First-principles data

With DFT-HSE06, we obtain for TaMnAu6 (C2/m) a DOS within ~0.2 eV of E$_F$ of 0.308 states/eV per atom, a degree of spin polarisation around E$_F$ of -10.13 % and a maximum local spin moment of 4.609 Bohr magnetons.